Simulation summary

WC-type ZrSe [P-6m2], (11-20) surface, 10.6 Å film by MS-PBEl -> density of states within about 0.2 eV of the Fermi level 0.465 states/eV per atom
BaMgS2 [No. 62] by HISS -> theoretical smallest direct gap 3.779 eV
AgCuIn2Se4 [I-42m], (100) surface, 5.9 Å film by HSEsol (remark: doubtful: it includes the strain energy of another functional's geometry) -> surface energy 0.83 J/m2
SnSi7Ge8 [No. 156], neutral point defect O(i), 32-atom supercell, elemental reference states by SCAN (remark: doubtful: it includes the strain energy of another functional's geometry) -> formation energy -2.35 eV